Computed values

GeP2 [Cmc21] was studied in r2SCAN, where its formation energy per atom equals -0.01 eV/atom.